Calculated properties

| formula | symmetry | theory | enthalpy of formation [eV/atom] |
|---|---|---|---|
| Ba2Mg2OSb2 | P63/mmc, no. 194 | PBEsol | -1.42 |